Computed values

Formula, Space group, Method, Remark, Result
Cs4AuBr3, Cmmm, DFT-HSE06, without LO-TO splitting, highest zone-center phonon 77 cm⁻¹
TaNbCo6Al4, I4/mmm, DFT-HSE06, without LO-TO splitting, highest zone-center phonon 417 cm⁻¹
orthorhombic Na2NiPd2Se4, "Fmmm, #69", DFT-r2SCAN, doubtful, hole mass (harmonic mean over directions) 1.043 m_e
orthorhombic K2Ag2TiSe4, "C222, #21", rMS-RPBEl, -, volume 29.7 Å³ per atom